First-principles data

r2SCAN+D3(BJ) predicts that a neutral Sn vacancy (site 1 of 4) in Sn4S3SeTe4 in P3m1 (36-atom cell) has an electronic DOS in a window of about ±0.4 eV centered on the Fermi energy of 0.237 states/eV per atom.

DFT-r2SCAN predicts that In incorporated on the Sn sublattice in PdNi2Sn in P4/mmm (25% In) has an electronic DOS in a window of about ±0.4 eV centered on the Fermi energy of 0.865 states/eV per atom.